We ran DFT-LDA on Al4GaSb5 in R3m and found that its hole mass (harmonic mean over directions) is 0.123 m_e. We ran vdW-DF-cx on Mo3SeS5 in Cm and found that its hole mass (harmonic mean over directions) is 0.723 m_e. When GaBi2InO6 in R3 is calculated with PBE+D3(BJ), the hole mass (harmonic mean over directions) is 2.813 m_e. When an isolated sheet of LuOBiS2 in P4/nmm (thickness of 2 layers) is calculated with r2SCAN+D3(BJ), the hole mass (harmonic mean over directions) is 0.087 m_e. We ran PBE+D3 on Sn2SiGeO8 in I-4 (remark: doubtful) and found that its hole mass (harmonic mean over directions) is 0.824 m_e. We ran PBE+D3(BJ) on an isolated sheet of MoWSe4 in Pmma (thickness of 2 layers) and found that its hole mass (harmonic mean over directions) is 1.257 m_e. We ran GGA-PBE on Na3SbO4 (sodium orthoantimonate) in P2/c (remark: doubtful) and found that its hole mass (harmonic mean over directions) is 3.322 m_e. We ran PBE+D3(BJ) on an isolated sheet of PtSnS2Se2 in Pm (thickness of 2 layers) and found that its hole mass (harmonic mean over directions) is 0.456 m_e. When CdZn2Mg2O5 in Cm is calculated with GGA-PBEsol (remark: doubtful), the hole mass (harmonic mean over directions) is 0.643 m_e. We ran GGA-PBE on Sr4MgZnB4O12 in C2/m (remark: doubtful) and found that its hole mass (harmonic mean over directions) is 1.329 m_e. When Cd7ZnS4Se3Te in Pm is calculated with GGA-PBE, the hole mass (harmonic mean over directions) is 0.219 m_e and the energy of mixing from Cd8S4Se3Te and Zn8S4Se3Te in the Pm structure is -3.514 meV/atom. When Sb8Se5S7 in Pm is calculated with r2SCAN+D3(BJ), the hole mass (harmonic mean over directions) is 0.673 m_e. We ran GGA-PBE on Sn2ZnMg3Ge2N8 in P1 and found that its hole mass (harmonic mean over directions) is 0.510 m_e and its energy of mixing from Zn2SnGeN4 and Mg2SnGeN4 in the Pc structure is -3.399 meV/atom. We ran GGA-PBE on Al2InGa3P6 in Cm and found that its hole mass (harmonic mean over directions) is 0.271 m_e. We ran rev-vdW-DF2 on an isolated sheet of SnGeS4 in I41/a (1-layer slab) (remark: doubtful) and found that its hole mass (harmonic mean over directions) is 0.755 m_e. We ran DFT-LDA on TiSiO4 (titanium orthosilicate) in Cmmm and found that its hole mass (harmonic mean over directions) is 1.778 m_e, its shear modulus (Hill average) is 152.6 GPa, its Young's modulus (Hill average) is 386.4 GPa, its Poisson's ratio (Hill average) is 0.266 and its longitudinal speed of sound in a polycrystal is 10.48 km/s. We ran DFT-LDA on SnSi2GeO8 in P-1 and found that its hole mass (harmonic mean over directions) is 1.346 m_e. We ran GLLB-SC on CdMg3H2F6 in C2/m (remark: doubtful) and found that its hole mass (harmonic mean over directions) is 2.606 m_e. We ran PBEsol+D3 on CdZn2Mg3Te6 in P31m and found that its hole mass (harmonic mean over directions) is 0.276 m_e. When AlYGa4Sc2N8 in I-4m2 is calculated with GGA-PBEsol, the hole mass (harmonic mean over directions) is 1.387 m_e and the energy of mixing from ScGa2AlN4 and ScGa2YN4 in the P-42m structure is 27.91 meV/atom. We ran DFT-LDA on SiGe5N8 in R-3m and found that its hole mass (harmonic mean over directions) is 0.754 m_e. When Ba2SnPbHf4O12 in Pmm2 is calculated with AM05 (remark: doubtful), the hole mass (harmonic mean over directions) is 2.071 m_e. When Ga3AlP3Sb in Pmm2 is calculated with PW91, the hole mass (harmonic mean over directions) is 0.298 m_e. We ran optB88-vdW on ZrHfBr3Cl5 in P1 (remark: doubtful) and found that its hole mass (harmonic mean over directions) is 2.874 m_e. We ran r2SCAN+D4 on Bi2Sb6SeS5Te6 in Pm and found that its hole mass (harmonic mean over directions) is 0.291 m_e. We ran PBE+D3(BJ) on an isolated sheet of 2H-tin disulfide in P-3m1 (thickness of 2 layers) (remark: doubtful: differences from other cells or methods may come from unequal k-meshes, smearings or other settings) and found that its hole mass (harmonic mean over directions) is 0.451 m_e. When Mo4S5SeTe2 in Cm is calculated with r2SCAN+D3(BJ), the hole mass (harmonic mean over directions) is 1.009 m_e. When Al4InP3As2 in Imm2 is calculated with GGA-PBEsol, the hole mass (harmonic mean over directions) is 0.286 m_e, the shear modulus (Hill average) is 39.73 GPa, the Young's modulus (Hill average) is 101.7 GPa, the Poisson's ratio (Hill average) is 0.280 and the Vickers hardness (empirical estimate) is 5.999 GPa. When a sheet of WMo2S2Se4 in Cm (2 layers) is calculated with optB88-vdW, the hole mass (harmonic mean over directions) is 1.182 m_e. When Mo2CaSrO8 in I-4 is calculated with GGA-PBEsol, the hole mass (harmonic mean over directions) is 2.381 m_e. We ran rev-vdW-DF2 on an isolated sheet of monoclinic germanium arsenide (1-layer slab) and found that its hole mass (harmonic mean over directions) is 0.328 m_e. We ran r2SCAN meta-GGA on Sb4S3Te2Se in Pm and found that its hole mass (harmonic mean over directions) is 0.625 m_e.